Computed values

LaPd4Se2 (P42/mnm), Te substituting for Se, 1 in 8
functional: PET-MAD-S 1.6 (machine-learned potential)
substitution energy: 0.10 eV

(100)-oriented Al5BaNiPt surface (Imm2, #44), 6.2 Å slab
functional: DFT-r2SCAN
work function φ: 3.71 eV

CdTe4Zn3 (P-4m2, #115), chlorine-on-tellurium substitution (next to 2 Cd and 2 Zn), 1 in every 16 substituted
functional: DFT-r2SCAN
unit cell dimension a: 4.365 Å
c-axis lattice parameter: 12.60 Å
average distance from the impurity site to the 4 nearest atoms: 2.720 Å
change in cell volume per atom: -0.448 %

(010)-oriented AlN6Sc2Y3 surface (C2/m, #12), 14.7 Å slab
functional: r²SCAN+rVV10
ionization potential (IP): 2.97 eV

Cu2MnS4Sb (I-42m, #121)
functional: HISS
largest local spin magnetic moment μ_spin: 4.389 μB

La5NiTe2 (Pbam), (010) surface, 6.3 Å film
functional: DFT-HSE06
work function φ: 2.84 eV

(110)-oriented Co2O7V2 surface (C2/m, #12), 9.8 Å slab
functional: DFT-HSE06
largest local spin magnetic moment μ_spin: 2.718 μB

ClF4K5 (R-3m, #166), neutral potassium vacancy (site 2 of 3), 40-site supercell
functional: DFT (LDA)
remark: doubtful: the moment doesn't fit the electron count, so bands are partly filled on this k-mesh
net μ_spin per cell: 0.779 μB
largest local spin magnetic moment μ_spin: 0.169 μB

In2GaAl3Sb6 (Pm), As substituting for Sb (site 4 of 6), 1 in 24
functional: PBE0
computed largest energy gap near the Fermi level: 1.823 eV
computed E_LUMO − E_HOMO: 1.823 eV

SbSe3Sn (R-3, #148)
functional: HSE06+D3(BJ)
strong-absorption edge at α = 10 × 10⁴ cm⁻¹: 1.555 eV
R at 589 nm: 39.77 %
refractive index at 589 nm: 4.165
extinction coefficient k at 589 nm: 0.991
refractive index at 193 nm: 1.431
extinction coefficient k at 193 nm: 1.902

RhRu4Sc5 (P4/mmm, #123)
functional: optB88-vdW
remark: doubtful: it includes the strain energy of another functional's geometry
ΔHf: -0.73 eV/atom

V5W4 (I4/mmm, #139)
functional: HSEsol
density of states within about 0.4 eV of the Fermi energy: 0.827 states/eV per atom

B3Mo (R-3m, #166), phosphorus-on-boron substitution, 1 in every 24 substituted
functional: DFT (LDA)
remark: doubtful: it includes the strain energy of another functional's geometry
substitution energy: 1.84 eV

Mo2S8WZr (P-6m2, #187), iron-on-molybdenum substitution, 1 in every 6 substituted
functional: DFT-r2SCAN
remark: doubtful: it includes the strain energy of another functional's geometry
substitution energy: 3.37 eV

Pb5SnTe6 (P2/m, #10), sulfur-on-tellurium substitution (site 2 of 4), 1 in every 12 substituted
functional: DFT-HSE06
remark: doubtful: the cells may differ in a second way, such as a distortion that only some of them made, so their differences needn't come from the stated change
computed largest energy gap near the Fermi level: 0.939 eV
computed E_LUMO − E_HOMO: 0.939 eV

Co2ErGe2 (I4/mmm, #139)
functional: HSE12s
density of states within about 0.2 eV of the Fermi energy: 0.217 states/eV per atom
spin polarisation of the electronic states near the Fermi level: 0.00 %
largest local spin magnetic moment μ_spin: 3.037 μB

AgAs8Ba4Cu4Li3 (I-42m, #121)
functional: SevenNet-0 (machine-learned potential)
ΔHf: -0.68 eV/atom

Ga12PdY4 (Im-3m, #229), scandium-on-yttrium substitution, dopant: Sc, 12.5%
functional: DFT-PBEsol
remark: doubtful
density of states within about 0.4 eV of the Fermi energy: 0.252 states/eV per atom

Co5RhRu2 (P3m1, #156)
functional: SCAN+rVV10
density of states within about 0.4 eV of the Fermi energy: 1.006 states/eV per atom
spin polarisation of the electronic states near the Fermi level: -22.60 %
largest local spin magnetic moment μ_spin: 1.979 μB

HfTi2Zn3 (P4/mmm, #123)
functional: optB88-vdW
computed E_LUMO − E_HOMO: 0.000 eV

(100)-oriented CoNi2Si5V surface (Imm2, #44), 7.6 Å slab
functional: HISS
density of states within about 0.2 eV of the Fermi energy: 0.292 states/eV per atom

Fe4NiAl5 (P4/mmm), (110) surface, 4.0 Å film
functional: DFT-r2SCAN
density of states within about 0.2 eV of the Fermi energy: 0.533 states/eV per atom
spin polarisation of the electronic states near the Fermi level: -34.72 %
largest local spin magnetic moment μ_spin: 2.747 μB

Cs2PbTe2 (C2/c, #15), iodine-on-tellurium substitution, 1 in every 12 substituted
functional: DFT-PBEsol
substitution energy: -0.42 eV

Mg3Au2Zn2 (Cmmm), neutral H interstitial, 28-atom cell, from the pure elements
functional: DFT-PBEsol
defect formation energy: 0.43 eV

V7W2Mo2 (C2/m), (001) surface, 5.7 Å film
functional: DFT-r2SCAN
work function φ: 3.89 eV

(10-10)-oriented CoCu4Pt surface (P-3m1, #164), 9.0 Å slab
functional: DFT-r2SCAN
mean NN distance: 2.467 Å
vertical distance between the film's topmost and bottommost nuclei: 7.954 Å
shortest interatomic contact: 2.362 Å

Ge2MoSi2W (Amm2, #38)
functional: r²SCAN+SOC
computed band gap Eg: 0.00 eV

VMn5Ga4 (P4/mmm), (101) surface, 11.1 Å film
functional: DFT-r2SCAN
remark: doubtful: it includes the strain energy of another functional's geometry
E_surf: 1.47 J/m^2

(0001)-oriented Au3Ba4 surface (R-3m, #166), 9.1 Å slab
functional: SCAN+rVV10
remark: doubtful: it includes the strain energy of another functional's geometry
E_surf: 0.43 J/m^2

Ag3Al4AuSr2 (P-4m2, #115), neutral strontium interstitial, 30-atom supercell, referenced to the pure elements
functional: DFT-r2SCAN
defect formation energy: 2.71 eV

BiLiSe4Sn2 (P2/m, #10), hafnium-on-bismuth substitution, 1 in every 4 substituted
functional: N12
computed E_LUMO − E_HOMO: 0.000 eV

AgIn4Bi (Pm)
functional: DFT-PBEsol
unit cell dimension a: 6.505 Å
cell length b: 3.382 Å
c-axis lattice parameter: 6.903 Å
conventional unit cell angle β: 93.94 deg